Crystal, Space group, Case, Method, Result
YAl3O6, C2/m, -3.6% biaxial strain in the (001) plane, PET-OMAD-S (machine-learned potential), strain energy 32.67 meV per atom; average in-plane stress (tensile positive) -13.22 GPa
Ti2Ta3Nb3C4, #156, -1.5% uniaxial strain parallel to [0001], r2SCAN, strain energy 3.949 meV per atom; uniaxial stress σ (positive in tension) -6.302 GPa
Pb2GeS3, #164, biaxially strained by +2.4% in the (0001) plane, SevenNet-l3i5 (machine-learned potential), strain energy 6.866 meV per atom; average in-plane stress (tensile positive) 1.849 GPa
SiGeO4, #65, biaxially strained by -1.5% in the (001) plane, PET-MAD-S 1.6+D3(BJ) (machine-learned potential), strain energy 5.885 meV per atom; average in-plane stress (tensile positive) -7.674 GPa